First-principles data

zinc-blende GaAs (F-43m), As on Ga's site next to interstitial H, charge 0, spin 1/2, about C3v symmetry, nucleus: As with 1 H at 1.56 Å and 3 As at 2.52 Å, part of the defect, 2.52 Å from the atom with the most spin by r²SCAN on HSE06 geometries (remark: this charge is never the stable one) -> ⁷⁵As NQCC -71.6 MHz, net spin within the atom's Voronoi cell 0.084 electrons